Computed values

## am-Ga$_{2}$O$_{3}$, Ga atom (bonded to 4 O at 1.81 to 1.90 Å), defect-free, quenched sample 6
HSE06 on r2SCAN geometries results
remark: such values missed their lab check; a learned potential made the glass
C_Q(⁷¹Ga): -22.9 MHz

## a-Ga-Zn-O (cation ratio Ga:Zn = 5:1), Ga atom (bonded to 4 O; 2.93 Å from the defect) at an O vacancy (charge 0; the missing O was bonded to 2 Ga and 1 Zn; nearest metals Ga at 1.3 Å, Zn at 1.8 Å, Ga at 2.4 Å, Ga at 2.9 Å and Zn at 3.5 Å)
HSE06 on r2SCAN geometries results
remark: such values missed their lab check; a learned potential made the glass
C_Q(⁷¹Ga): 32.9 MHz

## a-In-Ga-O (cation ratio In:Ga = 1:5), Ga atom (bonded to 4 O and 1 H; to 4 O without the defect; 1.63 Å from the defect) at an O vacancy holding one H (charge -1; as H on metal; the missing O was bonded to 3 Ga; nearest metals Ga at 1.6 Å, Ga at 1.8 Å, Ga at 2.5 Å, Ga at 3.4 Å and Ga at 3.6 Å)
LAK on r2SCAN geometries results
remark: such values missed their lab check; a learned potential made the glass; metals trap two of the electrons, and in HSE06 such forms are almost never as stable as charge +1
C_Q(⁷¹Ga): 12.2 MHz

## a-Ga-Zn-O (cation ratio Ga:Zn = 2:1), Ga atom (bonded to 4 O; 3.06 Å from the defect) at interstitial H (charge -1; as H on metal; nearest metals Ga at 1.7 Å, Ga at 1.8 Å, Zn at 2.7 Å, Zn at 3.0 Å and Ga at 3.1 Å)
LAK on r2SCAN geometries results
remark: such values missed their lab check; a learned potential made the glass; usually not the lowest form at this charge
C_Q(⁷¹Ga): 6.7 MHz

## amorphous In-Ga-Zn oxide (In:Ga:Zn = 3:1:2), Ga atom (bonded to 5 O; 3.64 Å from the defect) at an O vacancy holding two H (charge 0; as two H on metals; the missing O was bonded to 1 In and 2 Zn; nearest metals Zn at 2.0 Å, In at 2.0 Å, Zn at 2.3 Å, In at 3.2 Å and Ga at 3.5 Å)
LAK on r2SCAN geometries results
remark: such values missed their lab check; a learned potential made the glass
C_Q(⁷¹Ga): 5.4 MHz

## a-InGaZnO (In:Ga:Zn = 2:3:1), Ga atom (with a share of the trapped electrons; neighbours O at 1.88, 1.91 and 1.96 Å; nearest metal In at 2.65 Å; 3.05 Å from the defect) at interstitial H (charge -1; as a hydroxyl; nearest metals Ga at 2.4 Å, Zn at 2.6 Å, In at 2.8 Å, Ga at 3.0 Å and Ga at 3.1 Å)
r2SCAN results
remark: such values missed their lab check; a learned potential made the glass; metals trap two of the electrons, and in HSE06 such forms are almost never as stable as charge +1; includes a lasting rearrangement of the glass; the sign means little, as η is near 1
C_Q(⁷¹Ga): -28.3 MHz
EFG tensor asymmetry: 0.93

## a-InGaZnO (In:Ga:Zn = 3:1:1), Ga atom (bonded to 4 O at 1.86 to 1.99 Å), defect-free, quenched sample 8
r2SCAN results
remark: such values missed their lab check; a learned potential made the glass
C_Q(⁷¹Ga): 13.8 MHz
EFG tensor asymmetry: 0.61

## a-InGaZnO (In:Ga:Zn = 1:3:2), Ga atom (bonded to 4 O; 3.44 Å from the defect) at an O vacancy holding one H (charge +1; as H on metal; the missing O was bonded to 3 Ga; nearest metals Ga at 1.8 Å, Ga at 1.8 Å, Ga at 3.3 Å, Ga at 3.4 Å and Ga at 3.4 Å)
LAK on r2SCAN geometries results
remark: such values missed their lab check; a learned potential made the glass
C_Q(⁷¹Ga): 23.4 MHz

## amorphous In-Ga-Zn oxide (In:Ga:Zn = 1:1:2), Ga atom (bonded to 4 O; 3.89 Å from the defect) (the lower in coupling of 2 such) at an O vacancy holding one H (charge +1; as H on metal; the missing O was bonded to 1 In and 2 Zn; nearest metals Zn at 1.9 Å, Zn at 1.9 Å, In at 2.8 Å, Ga at 3.2 Å and Ga at 3.4 Å)
r2SCAN results
remark: such values missed their lab check; a learned potential made the glass; the sign means little, as η is near 1
C_Q(⁷¹Ga): -18.3 MHz
EFG tensor asymmetry: 0.93

## a-In-Ga-O (cation ratio In:Ga = 1:2), Ga atom (bonded to 5 O at 1.90 to 1.97 Å), defect-free, quenched sample 8
HSE06 on r2SCAN geometries results
remark: such values missed their lab check; a learned potential made the glass
C_Q(⁷¹Ga): 15.1 MHz

## a-InGaZnO (In:Ga:Zn = 1:4:1), Ga atom (bonded to 5 O at 1.87 to 2.09 Å), defect-free, quenched sample 5
r2SCAN results
remark: such values missed their lab check; a learned potential made the glass
C_Q(⁷¹Ga): -25.0 MHz
EFG tensor asymmetry: 0.30

## amorphous In-Ga-Zn oxide (In:Ga:Zn = 3:2:1), Ga atom (bonded to 6 O at 1.88 to 2.25 Å), defect-free, quenched sample 5
HSE06 on r2SCAN geometries results
remark: such values missed their lab check; a learned potential made the glass
C_Q(⁷¹Ga): -15.1 MHz

## amorphous InGaZnO4 (cooled at 3 K/ps), Ga atom (bonded to 4 O; to 5 O without the defect; 2.75 Å from the defect) at an O vacancy with one H 3.7 Å away (charge -1; as H on metal; the missing O was bonded to 1 In, 1 Ga and 2 Zn; the metals nearest to the vacant site are Ga at 1.2 Å, Ga at 1.7 Å, Ga at 2.8 Å, Zn at 3.0 Å and In at 3.3 Å)
LAK on r2SCAN geometries results
remark: such values missed their lab check; a learned potential made the glass; it may ionize in a larger cell; metals trap two of the electrons, and in HSE06 such forms are almost never as stable as charge +1
C_Q(⁷¹Ga): 14.2 MHz

## a-Ga-Zn-O (cation ratio Ga:Zn = 1:1), Ga atom (bonded to 4 O at 1.80 to 1.88 Å) (the lower in coupling of 2 such), defect-free, quenched sample 7
HSE06 on r2SCAN geometries results
remark: such values missed their lab check; a learned potential made the glass
C_Q(⁷¹Ga): -20.2 MHz

## amorphous Ga-Zn oxide (Ga:Zn = 1:2), Ga atom (bonded to 4 O; 3.14 Å from the defect) at an O vacancy (charge +2; the missing O was bonded to 4 Zn; nearest metals Zn at 2.2 Å, Zn at 2.6 Å, Zn at 2.8 Å, Ga at 3.1 Å and Zn at 3.3 Å)
HSE06 on r2SCAN geometries results
remark: such values missed their lab check; a learned potential made the glass; includes a lasting rearrangement of the glass
C_Q(⁷¹Ga): 18.7 MHz

## a-Ga-Zn-O (cation ratio Ga:Zn = 1:5), Ga atom (bonded to 4 O; 3.95 Å from the defect) at an O vacancy (charge 0; the missing O was bonded to 1 Ga and 3 Zn; nearest metals Ga at 1.4 Å, Zn at 1.7 Å, Zn at 2.0 Å, Zn at 2.3 Å and Zn at 3.4 Å)
r2SCAN results
remark: such values missed their lab check; a learned potential made the glass
C_Q(⁷¹Ga): 15.0 MHz
EFG tensor asymmetry: 0.56

## a-In-Ga-O (cation ratio In:Ga = 2:1), Ga atom (bonded to 4 O at 1.83 to 1.95 Å), defect-free, quenched sample 7
r2SCAN results
remark: such values missed their lab check; a learned potential made the glass
C_Q(⁷¹Ga): 27.4 MHz
EFG tensor asymmetry: 0.62

## a-InGaZnO (In:Ga:Zn = 2:1:2), Ga atom (bonded to 4 O at 1.82 to 1.86 Å), defect-free, quenched sample 7
r2SCAN results
remark: such values missed their lab check; a learned potential made the glass
C_Q(⁷¹Ga): -9.8 MHz
EFG tensor asymmetry: 0.58